Simulation summary

- Sn<sub>2</sub>PtFeTa<sub>2</sub> [I-42d]: r2SCAN meta-GGA elastic constant C<sub>11</sub> 293 GPa, elastic constant C<sub>12</sub> 131 GPa, elastic constant C<sub>13</sub> 123 GPa, elastic constant C<sub>33</sub> 296 GPa, elastic constant C<sub>44</sub> 81.9 GPa, elastic constant C<sub>66</sub> 75.0 GPa
- Ga<sub>2</sub>ZnGeN<sub>4</sub> [I-42m]: r2SCAN meta-GGA elastic constant C<sub>11</sub> 279 GPa, elastic constant C<sub>12</sub> 147 GPa, elastic constant C<sub>13</sub> 153 GPa, elastic constant C<sub>33</sub> 275 GPa, elastic constant C<sub>44</sub> 156 GPa, elastic constant C<sub>66</sub> 151 GPa
- Ga<sub>2</sub>AgAsSe<sub>2</sub> [I-4m2]: r²SCAN+rVV10 and r²SCAN elastic constant C<sub>11</sub> 110 GPa, elastic constant C<sub>12</sub> 29.1 GPa, elastic constant C<sub>13</sub> 52.6 GPa, elastic constant C<sub>33</sub> 95.8 GPa, elastic constant C<sub>44</sub> 22.6 GPa, elastic constant C<sub>66</sub> 15.2 GPa
- HfTi2Pt4Sb4 [I-42m]: r2SCAN meta-GGA elastic constant C<sub>11</sub> 185 GPa, elastic constant C<sub>12</sub> 107 GPa, elastic constant C<sub>13</sub> 106 GPa, elastic constant C<sub>33</sub> 176 GPa, elastic constant C<sub>44</sub> 58.4 GPa, elastic constant C<sub>66</sub> 68.2 GPa
- SnHgEuS<sub>4</sub> [Ama2]: PBEsol+U elastic constant C<sub>44</sub> 23.5 GPa, elastic constant C<sub>55</sub> 15.7 GPa, elastic constant C<sub>66</sub> 13.4 GPa
- CuCaSrO<sub>3</sub> [Imm2]: r²SCAN and HSE06 elastic constant C<sub>11</sub> 175 GPa, elastic constant C<sub>12</sub> 48.3 GPa, elastic constant C<sub>13</sub> 53.2 GPa, elastic constant C<sub>22</sub> 239 GPa, elastic constant C<sub>23</sub> 103 GPa, elastic constant C<sub>33</sub> 245 GPa
- FeSb<sub>3</sub>P<sub>6</sub>O<sub>24</sub> [R3]: r²SCAN+U and HSE06 elastic constant C<sub>11</sub> 134 GPa, elastic constant C<sub>12</sub> 19.8 GPa, elastic constant C<sub>13</sub> 53.0 GPa, elastic constant C<sub>33</sub> 117 GPa, elastic constant C<sub>44</sub> 54.3 GPa, elastic constant C<sub>14</sub> -9.3 GPa
- KSbB<sub>2</sub>O<sub>6</sub> [Cc]: r2SCAN meta-GGA elastic constant C<sub>44</sub> 61.9 GPa, elastic constant C<sub>55</sub> 87.3 GPa, elastic constant C<sub>66</sub> 38.5 GPa, elastic constant C<sub>15</sub> 27.1 GPa, elastic constant C<sub>25</sub> 23.8 GPa, elastic constant C<sub>35</sub> 1.6 GPa
- half-Heusler BiPdSc: r2SCAN meta-GGA elastic constant C<sub>11</sub> 141 GPa, elastic constant C<sub>12</sub> 74.6 GPa, elastic constant C<sub>44</sub> 47.7 GPa
- K<sub>3</sub>WOS<sub>4</sub>H [Pmn2<sub>1</sub>]: r²SCAN+rVV10 and r²SCAN elastic constant C<sub>44</sub> 10.7 GPa, elastic constant C<sub>55</sub> 13.4 GPa, elastic constant C<sub>66</sub> 11.6 GPa
- InAlVF6 [P312]: r²SCAN+U and HSE06 elastic constant C<sub>11</sub> 83.5 GPa, elastic constant C<sub>12</sub> 49.5 GPa, elastic constant C<sub>13</sub> 26.3 GPa, elastic constant C<sub>33</sub> 45.5 GPa, elastic constant C<sub>44</sub> 9.9 GPa, elastic constant C<sub>15</sub> 3.1 GPa
- La<sub>3</sub>SiO<sub>2</sub>N<sub>3</sub> [Fmm2]: r2SCAN meta-GGA elastic constant C<sub>44</sub> 87.2 GPa, elastic constant C<sub>55</sub> 62.5 GPa, elastic constant C<sub>66</sub> 88.0 GPa
- Nb<sub>2</sub>BaN<sub>4</sub> [Cc]: r2SCAN meta-GGA elastic constant C<sub>46</sub> -1.6 GPa
- Ag<sub>2</sub>SiS<sub>3</sub> [Cmc2<sub>1</sub>]: r2SCAN meta-GGA elastic constant C<sub>44</sub> 11.0 GPa, elastic constant C<sub>55</sub> 16.2 GPa, elastic constant C<sub>66</sub> 15.0 GPa
- ordered InAs<sub>0.5</sub>P<sub>0.5</sub> [P-4m2]: r²SCAN+rVV10 and r²SCAN elastic constant C<sub>11</sub> 114 GPa, elastic constant C<sub>12</sub> 30.1 GPa, elastic constant C<sub>13</sub> 52.1 GPa, elastic constant C<sub>33</sub> 91.8 GPa, elastic constant C<sub>44</sub> 41.5 GPa, elastic constant C<sub>66</sub> 20.1 GPa
- ZnBaOTe [P6<sub>3</sub>mc]: r²SCAN+rVV10 and r²SCAN elastic constant C<sub>11</sub> 91.8 GPa, elastic constant C<sub>12</sub> 46.9 GPa, elastic constant C<sub>13</sub> 27.8 GPa, elastic constant C<sub>33</sub> 74.0 GPa, elastic constant C<sub>44</sub> 25.2 GPa
- defect chalcopyrite cadmium indium telluride: r²SCAN+rVV10 and r²SCAN elastic constant C<sub>11</sub> 39.6 GPa, elastic constant C<sub>12</sub> 21.5 GPa, elastic constant C<sub>13</sub> 23.5 GPa, elastic constant C<sub>33</sub> 41.6 GPa, elastic constant C<sub>44</sub> 21.3 GPa, elastic constant C<sub>66</sub> 20.6 GPa
- In<sub>5</sub>AgTe<sub>4</sub>Se<sub>4</sub> [P-42m]: r²SCAN+rVV10 and r²SCAN elastic constant C<sub>11</sub> 45.6 GPa, elastic constant C<sub>12</sub> 29.0 GPa, elastic constant C<sub>13</sub> 24.0 GPa, elastic constant C<sub>33</sub> 37.7 GPa, elastic constant C<sub>44</sub> 18.5 GPa, elastic constant C<sub>66</sub> 23.7 GPa
- C<sub>14</sub>H<sub>20</sub>Cl<sub>2</sub>N<sub>2</sub>Na<sub>2</sub>O<sub>7</sub>S<sub>2</sub> [C2]: r²SCAN+rVV10 and r²SCAN elastic constant C<sub>46</sub> 0.3 GPa
- NiTi3Sn2(PO4)6 [R3]: r²SCAN+U and HSE06 elastic constant C<sub>11</sub> 103 GPa, elastic constant C<sub>12</sub> 2.1 GPa, elastic constant C<sub>13</sub> 35.9 GPa, elastic constant C<sub>33</sub> 125 GPa, elastic constant C<sub>44</sub> 47.6 GPa, elastic constant C<sub>14</sub> -4.8 GPa
- sulvanite Cu3NbS4 [P-43m]: r2SCAN meta-GGA elastic constant C<sub>11</sub> 100 GPa, elastic constant C<sub>12</sub> 14.6 GPa, elastic constant C<sub>44</sub> 20.3 GPa
- BeBaSiO<sub>4</sub> [Cm]: r2SCAN meta-GGA elastic constant C<sub>46</sub> -19.0 GPa
- Al<sub>2</sub>SrSb<sub>2</sub>O<sub>7</sub> [R32]: r2SCAN meta-GGA elastic constant C<sub>11</sub> 130 GPa, elastic constant C<sub>12</sub> 63.4 GPa, elastic constant C<sub>13</sub> 27.9 GPa, elastic constant C<sub>33</sub> 101 GPa, elastic constant C<sub>44</sub> 17.4 GPa, elastic constant C<sub>14</sub> 2.5 GPa
- Al₅AuTe₈ [P4̄2m, no. 111]: r²SCAN+rVV10 and r²SCAN elastic constant C<sub>11</sub> 56.9 GPa, elastic constant C<sub>12</sub> 34.9 GPa, elastic constant C<sub>13</sub> 26.3 GPa, elastic constant C<sub>33</sub> 51.1 GPa, elastic constant C<sub>44</sub> 22.8 GPa, elastic constant C<sub>66</sub> 32.2 GPa